Calculated properties

Formula  System  Functional  Remark  Result
amorphous In-Zn-O with In:Zn = 2:1  In atom (bonded to 6 O; to 5 O without the defect; 2.77 Å from the defect) at interstitial H (charge -1; as a hydroxyl; nearest metals Zn at 2.5 Å, Zn at 2.6 Å, In at 2.7 Å, In at 2.8 Å and In at 2.9 Å)  HSE06 on r2SCAN geometries  such values missed their lab check, which had only other elements; a learned potential made the glass; metals trap two of the electrons, and in HSE06 such forms are almost never as stable as charge +1; includes a lasting rearrangement of the glass; the sign means little, as η is near 1  quadrupole coupling C_Q of ¹¹⁵In -199 MHz
amorphous In-Zn-O with In:Zn = 5:1  In atom (bonded to 5 O; to 6 O without the defect; 2.43 Å from the defect) at an O vacancy holding two H (charge 0; as two H on metals; the missing O was bonded to 2 In and 1 Zn; nearest metals Zn at 1.9 Å, In at 2.2 Å, In at 2.4 Å, Zn at 3.2 Å and In at 3.4 Å)  HSE06 on r2SCAN geometries  such values missed their lab check, which had only other elements; a learned potential made the glass; the structure isn't a minimum in HSE06  quadrupole coupling C_Q of ¹¹⁵In -316 MHz
amorphous mixed oxide of indium, gallium and zinc in the atomic proportions 2:1:3  In atom (bonded to 5 O and 1 H; to 6 O without the defect; 1.97 Å from the defect) at an O vacancy holding one H (charge -1; as H on metal; the missing O was bonded to 3 In and 1 Zn; nearest metals In at 2.0 Å, In at 2.1 Å, Zn at 2.4 Å, Zn at 3.2 Å and Zn at 3.2 Å)  HSE06 on r2SCAN geometries  such values missed their lab check, which had only other elements; a learned potential made the glass; it may ionize in a larger cell; metals trap two of the electrons, and in HSE06 such forms are almost never as stable as charge +1; includes a lasting rearrangement of the glass  quadrupole coupling C_Q of ¹¹⁵In 120 MHz
amorphous In-Zn-O with In:Zn = 1:3  In atom (with a share of the trapped electrons; neighbours O at 2.14, 2.19 and 2.22 Å; nearest metal In at 2.86 Å; 1.79 Å from the defect) at an O vacancy (charge 0; the missing O was bonded to 3 In and 1 Zn; nearest metals In at 1.8 Å, In at 2.0 Å, Zn at 2.5 Å, In at 2.7 Å and In at 3.5 Å)  LAK on r2SCAN geometries  such values missed their lab check, which had only other elements; a learned potential made the glass; it may ionize in a larger cell  quadrupole coupling C_Q of ¹¹⁵In -298 MHz; field-gradient asymmetry η 0.60
amorphous In-Zn oxide (In:Zn = 1:2)  In atom (bonded to 5 O; 2.68 Å from the defect) at interstitial H (charge +1; as a hydroxyl; nearest metals Zn at 2.4 Å, Zn at 2.5 Å, In at 2.7 Å, In at 2.7 Å and Zn at 3.0 Å)  r²SCAN  such values missed their lab check, which had only other elements; a learned potential made the glass  quadrupole coupling C_Q of ¹¹⁵In 134 MHz; field-gradient asymmetry η 0.49
amorphous mixed oxide of indium, gallium and zinc in the atomic proportions 3:2:1  In atom (bonded to 5 O; 3.72 Å from the defect) at an O vacancy (charge 0; the missing O was bonded to 1 In and 2 Ga; nearest metals Ga at 1.5 Å, In at 1.9 Å, Ga at 2.2 Å, Ga at 3.4 Å and Ga at 3.5 Å)  LAK on r2SCAN geometries  such values missed their lab check, which had only other elements; a learned potential made the glass  quadrupole coupling C_Q of ¹¹⁵In 234 MHz
amorphous InGaZnO4 (cooled at 3 K/ps)  In atom (bonded to 6 O; to 5 O without the defect; 2.50 Å from the defect) at interstitial H (charge -1; as a hydroxyl; nearest metals Zn at 2.5 Å, In at 2.5 Å, Zn at 2.5 Å, In at 2.6 Å and Zn at 2.6 Å)  LAK on r2SCAN geometries  such values missed their lab check, which had only other elements; a learned potential made the glass; it may ionize in a larger cell; metals trap two of the electrons, and in HSE06 such forms are almost never as stable as charge +1; includes a lasting rearrangement of the glass  quadrupole coupling C_Q of ¹¹⁵In -186 MHz
In2O3 with an amorphous structure  In atom (bonded to 6 O; 2.62 Å from the defect) at interstitial H (charge -1; as H on metal; nearest metals In at 1.7 Å, In at 2.2 Å, In at 2.6 Å, In at 2.8 Å and In at 2.9 Å)  LAK on r2SCAN geometries  such values missed their lab check, which had only other elements; a learned potential made the glass; usually not the lowest form at this charge  quadrupole coupling C_Q of ¹¹⁵In -199 MHz